First-principles data

wurtzite GaN with In on 8.33% of the cation sites, (0001) film at +1% biaxial strain, one quasi-random Ga44In4N48 cell, uniform polarization reversal through the layered hexagonal structure by PBEsol (remark: not checked against measurements) → switching barrier 495.3 meV per formula unit, energy of the reversed state relative to the start, with the dopants left in place 0.0 meV per formula unit, spontaneous polarization (half the charge switched along c) 127.3 μC/cm²
vacancy-compensated Sr-doped Pca2₁ Hf0.5Zr0.5O2, Sr on 3.12% of cation sites and vacancies on 1.56% of O sites, (001) film at +1% biaxial strain, one quasi-random Zr16Hf15SrO63 cell, uniform polarization reversal with the polar and spacer layers swapping roles by PBEsol (remark: not checked against measurements) → switching barrier 28.3 meV per formula unit, energy of the reversed state relative to the start, with the dopants left in place 15.9 meV per formula unit, spontaneous polarization (half the charge switched along c) 46.4 μC/cm²
vacancy-compensated Ga-doped Pca2₁ Hf0.75Zr0.25O2, Ga on 12.5% of cation sites and vacancies on 3.12% of O sites, stress-free, one quasi-random Hf21Zr7Ga4O62 cell, uniform polarization reversal with the polar and spacer layers swapping roles by LDA (remark: not checked against measurements) → switching barrier 59.3 meV per formula unit, energy of the reversed state relative to the start, with the dopants left in place 48.7 meV per formula unit, spontaneous polarization (half the charge switched along c) 43.5 μC/cm²
polar o-HfO2 with 6.25% of the cations replaced by Sn, (001) film at -2% biaxial strain, one quasi-random Hf30Sn2O64 cell, uniform polarization reversal with the polar and spacer layers swapping roles by LDA (remark: not checked against measurements) → switching barrier 79.0 meV per formula unit, energy of the reversed state relative to the start, with the dopants left in place 0.0 meV per formula unit, spontaneous polarization (half the charge switched along c) 61.2 μC/cm²
polar orthorhombic (Pca21) ZrO2 with Se on 3.12% of the anion sites, stress-free, Zr32O62Se2 cell, lowest unconstrained path found for polarization reversal in 32 formula units by LDA (remark: not checked against measurements) → switching barrier 24.1 meV per formula unit
vacancy-compensated Be-doped Pca2₁ HfO2, Be on 3.12% of cation sites and vacancies on 1.56% of O sites, (111) film at -2% biaxial strain, one quasi-random Hf31BeO63 cell, lowest unconstrained path found for polarization reversal in 32 formula units by PBEsol (remark: not checked against measurements) → switching barrier 32.7 meV per formula unit
wurtzite-structure AlN containing 2.08 at.% lithium and 4.17 at.% hafnium relative to total cations, stress-free, one quasi-random Al45Hf2LiN48 cell, uniform polarization reversal through the layered hexagonal structure by HSE06 on r2SCAN+rVV10 geometries (remark: not checked against measurements) → switching barrier 178.8 meV per formula unit
Gd,F-codoped polar orthorhombic HfO2 (Pca2₁) with Gd on 6.25% of cation sites and F on 3.12% of anion sites, stress-free, one quasi-random Hf30Gd2O62F2 cell, uniform polarization reversal with the polar and spacer layers swapping roles by r²SCAN (remark: not checked against measurements; another path to the same state is lower) → switching barrier 69.2 meV per formula unit
wurtzite-structure AlN containing 8.33 at.% magnesium and 8.33 at.% hafnium relative to total cations, (0001) film at 0% biaxial strain, one quasi-random Al40Mg4Hf4N48 cell, lowest unconstrained path found for polarization reversal in 48 formula units by r2SCAN+rVV10 (remark: not checked against measurements) → switching barrier 81.3 meV per formula unit
vacancy-compensated Y-doped Pca2₁ HfO2, Y on 6.25% of cation sites and vacancies on 1.56% of O sites, (001) film at +2% biaxial strain, one quasi-random Hf30Y2O63 cell, uniform polarization reversal with the polar and spacer layers swapping roles by PBEsol (remark: not checked against measurements; probably an upper bound) → switching barrier 17.2 meV per formula unit
Al,Cl-codoped polar orthorhombic ZrO2 (Pca2₁) with Al on 3.12% of cation sites and Cl on 1.56% of anion sites, stress-free, one quasi-random Zr31AlO63Cl cell, uniform polarization reversal with the polar and spacer layers swapping roles by PBEsol (remark: not checked against measurements) → switching barrier 37.2 meV per formula unit, energy of the reversed state relative to the start, with the dopants left in place 21.9 meV per formula unit, spontaneous polarization (half the charge switched along c) 47.7 μC/cm²
wurtzite GaN with Mg on 16.7% of the cation sites and Ge on 16.7% of the cation sites, stress-free, one quasi-random Ga32Mg8Ge8N48 cell, uniform polarization reversal through the layered hexagonal structure by PBEsol (remark: not checked against measurements) → switching barrier 383.3 meV per formula unit, energy of the reversed state relative to the start, with the dopants left in place 1.5 meV per formula unit, spontaneous polarization (half the charge switched along c) 131.5 μC/cm²